First-principles data

compound	space group	system	functional	remark	formation energy [eV/atom]	experiment
PtCoGe2	Pmc21	-	PBE	-	-0.37	-
NbMoSe3Te	#156	-	LDA	-	-0.66	-
Ag5NiSn2	#25	-	LAK	-	0.16	-
antimony tetroxide	#136	-	MS2	doubtful: it includes the strain energy of another functional's geometry	-1.34	Sb2O4 (orthorhombic, Pna21): formation enthalpy -908 kJ/mol
CsNiP3O9	#146	-	PBE	-	-1.99	-
BiSbCl3I3	P3	-	MACE-MPA-0+D3(BJ) (machine-learned potential)	-	-0.94	-
ZnSiPSb	#25	-	PBE	-	-0.05	-
4H-silicon carbide	-	started as P63mc (form 2)	r²SCAN	-	-0.36	formation enthalpy -66.6 kJ/mol (4H)